Simulation summary

[r2SCAN+rVV10] magnesium-doped wurtzite ZnO (41.7% of cation sites), unstressed, one Zn28Mg20O48 SQS, uniform polarity inversion across the flat-layer hexagonal state (remark: this method missed its lab check; real films switch at far lower fields): forward intrinsic coercive field (maximum-slope estimate from the switching path) = 10.7 MV/cm, intrinsic coercive field for backward switching, from the steepest slope of the energy path = 10.7 MV/cm
[r2SCAN] B substitutionals on Si sites at the (011) TB in C54 TiSi2, 3.53 solute atoms per nm², axes named a < b < c: minimum B-Si internuclear distance = 2.06 Å, minimum B-Ti internuclear distance = 2.39 Å, Bader-analysis charge state of the boron solute (negative = electrons gained) = -1.17 e, expansion normal to the boundary relative to the clean boundary = -0.15 Å
[RPBE//rev-vdW-DF2] Al(iPr2AMD)Cl2 adsorbed on CoAl(110) with mixed Al–Co termination, iPr-amd: N,N'-diisopropylacetamidinate (remark: the same calculation in rev-vdW-DF2 missed its lab check; the program warned about an electronic state): energy of adsorption (negative = exothermic) = 1.04 eV, formation energy relative to Al(s), CH4(g), NH3(g), HCl(g) and H2(g) = 5.99 eV
[r2SCAN with HSE06 band edges] ScAl7N8 in Cm, Re on Sc's site, an ordered alloy: zero-phonon line for hole capture in charge state +1 = 2.72 eV, Franck–Condon shift for hole capture at charge +1 = 0.68 eV, avg. phonon energy (h⁺ capture at q = +1) = 75 meV, lower bound on the HR factor for hole capture at charge +1 = 9.1, classical barrier ΔE_b for non-radiative hole capture in the +1 charge state = 1.53 eV, luminescence band width at 300 K for capture of a hole by the defect with charge +1 = 0.56 eV
[HSE06-D3(BJ)//r2SCAN+rVV10] clean AlN (10-10), reaction NH3(g) → NH2* + H* (dissociative adsorption; NH2 goes to the Al atom and H to the N atom) at two bonded surface atoms (bare Al and bare N), surface supercell of 1.23 nm² (remark: not checked against measurements): adsorption energy before reaction, E(adsorbed) − E(separated) = -1.96 eV, overall reaction energy, from the separated reactants to the product = -2.53 eV
[HSE06//r2SCAN+rVV10] initially bare InP(110) surface at HF coverage of 2.0 nm⁻², removal of one surface atom as InF3(g), cell area 1.47 nm² (remark: not checked against measurements; a rebuilt layer, which a real surface needn't reach; an upper bound): E_removal (easiest site found, any ligands from the surface) = 3.74 eV
[a mean-field microkinetic model on optB88-vdW//rev-vdW-DF2 (worse than guessing on published processes)] TaBr5/SiH4 thermal ALD of TaSi2 (TaBr5 dosed first) on Si-terminated TaSi2(10-12), doses: 10 Pa for 2 s then 100 Pa for 10 s, with 5 s purges (remark: this model missed its lab check; some by-products' volatility is assumed; saturation is unsure, as dense layers rebuild the surface; etching; that may be false, as this functional puts deposition too far uphill; the amount may depend on the film's assumed reach): net GPC (Si, 400 °C) = -4.5 atoms/nm², net GPC (Ta, 400 °C) = -2.3 atoms/nm²
[LAK on r2SCAN geometries] amorphous ternary oxide containing indium and gallium in a mole ratio of 1 to 5, Ga atom (bonded to 4 O and 1 H; to 5 O without the defect; 1.87 Å from the defect) at an O vacancy holding one H (charge +1; as H on metal; the missing O was bonded to 3 Ga; nearest metals Ga at 1.9 Å, Ga at 2.1 Å, Ga at 2.3 Å, In at 3.0 Å and Ga at 3.4 Å) (remark: such values missed their lab check; a learned potential made the glass): ⁷¹Ga quadrupolar coupling constant C_Q = -28.6 MHz
[r2SCAN-D4/SMD//B3LYP-D4 with 12 explicit outer waters] the aqueous equilibrium [Fe(H2O)6]²⁺ + C2O4²⁻ ⇌ [Fe(C2O4)(H2O)4] + 2 H2O, ligand, in any protonation state: oxalate (remark: the same calculation in ωB97M-V/SMD missed its lab check; the method's mean absolute error on like measurements is 1.9 log units): log₁₀ K_bind (25 °C) = 6.7
[rev-vdW-DF2//r2SCAN+rVV10] clean (111) facet of Cu, reaction Hf(NMe2)4 → C8H23HfN4* + H* (by C-H scission; Hf(NMe2)4 = tetrakis(dimethylamido)hafnium) at a full inhibitor layer of butanethiol (bound by BuSH → C4H9S* + ½ H2; 6.1 per nm²), supercell area of 1.48 nm² (remark: not checked against measurements; a surface atom is drawn up, over an unknown barrier; from a constrained structure, not a true saddle): ΔE_TS (vs. separated reactants) = 3.49 eV, activation barrier relative to the adsorbed state = 3.93 eV
[TASK] Cu2As in P4/nmm (remark: not checked against measurements): Sharvin conductance per unit area through the (001) plane = 0.595 ×10¹⁵ S/m², Sharvin conductance per unit area through the (100) plane = 0.774 ×10¹⁵ S/m², Sharvin conductance per unit area through the (110) plane = 0.768 ×10¹⁵ S/m², Sharvin conductance per unit area through the (101) plane = 0.716 ×10¹⁵ S/m², Sharvin conductance per unit area through the (111) plane = 0.740 ×10¹⁵ S/m², ⟨G/A⟩ in the ballistic limit, averaged over all plane normals = 0.716 ×10¹⁵ S/m²
[LDA] perovskite SrTiO3 supercell of 8 formula units with 1 Ti replaced by Sc and 1 H added interstitially, stress-free P1 cell, most stable ordering found, pseudocubic frame with a ≤ b ≤ c (remark: not checked against measurements): a-axis length = 3.848 Å, cell parameter along the b axis = 3.881 Å, lattice parameter c = 3.919 Å, formula unit volume V_fu = 58.52 Å^3, average cation–anion–cation bond angle between linked octahedra = 168.4 degrees, maximum lattice angle deviation from 90° = 0.2 degrees
[r2SCAN+rVV10] vitreous MgAl2O4, reaction Al-O + H2O → Al-OH + H-O of one molecule with one Al-O bond, in the product state for one representative 1.78 Å Al–O bond, attacked Al initially coordinated by 4 O, leaving O by 3 Al at 112° and 117° to that bond (remark: a learned potential made the glass; other bonds change too; the attacked bond doesn't fully break): Bader effective charge of the Al being attacked = 2.50 e, Bader charge q(O) of the leaving atom = -1.52 e, QTAIM charge of the molecule's O atom = -1.53 e, q_Bader(transferred H) = 0.64 e
[HSE06 on r2SCAN+rVV10 geometries] AbA-BcB-AbA-BcB-AbA-BcB-stacked 6-layer MoSe2, stacking written from the bottom layer up, anion sites capitalized (remark: not checked against measurements): fraction of the CBM state localized on layer 5 from the bottom = 19 %, fraction of the CBM state localized on layer 6 from the bottom = 5 %
[r2SCAN ΔSCF on r2SCAN+rVV10 geometries] a-HfO2 with OH coverage of 6.7 nm⁻², O atom (bonded to Mo; accepting an H bond from O) of intact adsorbed MoO2Cl2, surface coverage 0.84 nm⁻² (remark: not checked against measurements; one small patch, and a learned potential made the glass): initial-state part of BE(O 1s) − BE(1s of Mo-bonded O in MoO2Cl2 gas) = -1.20 eV
[BEEF-vdW on rescaled rev-vdW-DF2 geometries] one Ag atom filling a monovacancy 2.3 Å beneath the Pt(111) surface (remark: the same calculation in rev-vdW-DF2 missed its lab check on pure metals): Ag_Pt defect formation energy with chemical potentials from solid Ag and solid Pt = -0.02 eV, seg. energy (ref. like site at depth 4.6 Å, negative favors this site) = -0.15 eV
[ωB97M-V/SMD//B3LYP-D4] the second intermediate in the aqueous cleavage of the Si-N bond of Si(OSiH3)3-NHSiH3 (a cluster model of silicon oxynitride) by HF, 3 further explicit waters, etchant at 1 mol/L, associative path; at this point: adduct: Si(central)–N(leaving) Wiberg index = 0.44, IAO partial charge of the central Si = 1.88 e, leaving N atom charge (IAO) = -0.94 e, Wiberg bond order of the new Si–F bond = 0.49
[rev-vdW-DF2] dissociation of adsorbed W(CH3) into adsorbed W and adsorbed CH3 on the Si-terminated (112) surface of tetragonal WSi2 (remark: this method puts whole depositions too far uphill): energy change of the surface reaction, each species adsorbed on its own = 0.03 eV
[ωB97M-V without VV10//ωB97X-D3(BJ)] gaseous GeMe(OMe)3, name: trimethoxy(methyl)germane (remark: not checked against measurements): mean static electronic polarisability = 13.5 Å^3
[r2SCAN] amorphous-phase InGaZnO4, In atom (neighbours O at 2.05, 2.06, 2.06 and 2.07 Å; H at 1.98 Å; nearest metal Zn at 2.98 Å; 1.98 Å from the defect) at interstitial H (charge 0; as H on metal; nearest metals Zn at 1.6 Å, In at 2.0 Å, Zn at 2.5 Å, Zn at 2.7 Å and Ga at 3.0 Å) (remark: a learned potential made the glass; the structure isn't a minimum in HSE06; this form is never the stable one in HSE06): site-projected s spin magnetisation (PAW sphere) = -0.008 electrons, n_p↑ − n_p↓ within the atomic PAW sphere = -0.004 electrons, on-site d spin population (PAW sphere) = 0.020 electrons
[optB88-vdW//r2SCAN+rVV10] amorphous SiO2 with 4.1 OH per nm², inhibitor layer of bis(dimethylamino)dimethylsilane (bound by SiMe2(NMe2)2 + H* → SiC4H12N* + C2H7N), 1.45 nm² cell (remark: r2SCAN+rVV10 missed its lab check on layers' densities and losses; one patch of a glass that a learned potential made; the slab has a lower form): ΔE_rxn per added molecule, 0 → 0.7 nm⁻² = -1.56 eV, ΔE_rxn per added molecule, 0.7 → 1.4 nm⁻² = -0.88 eV, ΔE_rxn per added molecule, 1.4 → 2.1 nm⁻² = -1.31 eV, ΔE_rxn per added molecule, 2.1 → 2.8 nm⁻² = -0.64 eV
[PBEsol with a finer k-mesh on r2SCAN+rVV10 geometries] a shorted capacitor of tetragonal (P4mm) PbZr0.5Ti0.5O3 (001) between Al(001) electrodes, 17 cation planes thick, ending in PbO, ordered alloy, fcc Al strained to fit the film, abrupt single-domain model (remark: the same calculation in r2SCAN+rVV10 missed its lab check; an electrode reconstructed; includes any change in the interface's bonding): electron barrier change ΔΦ_n upon polarization switching (away from the electrode minus toward it) = 0.63 eV
[RPBE] a regular Si-O bond near the interface of nitrided SiO2 on Si(001), 0.9 Å into the amorphous SiO2 from interface 1, total charge 0, reaction: among the atoms of Si-O + H2, a step that breaks H-H and forms Si-H and O-H (remark: one path at one site in one model; a more direct path may be much lower; a higher saddle may be missing; not checked against measurements): transition-state energy, E_TS, with the bare neutral site and H2 in the gas phase as the energy zero = 3.07 eV
[r2SCAN+rVV10] zb-AlN:Er with Er on 50% of cation sites, unstressed, disorder represented by a single Al24Er24N48 quasirandom cell: effective number of nearest neighbors of Al = 4.0, mean bond length at Al sites = 1.934 Å, effective number of nearest neighbors of Er = 4.0, mean bond length at Er sites = 2.216 Å, effective number of nearest neighbors of N = 3.4, mean bond length at N sites = 2.020 Å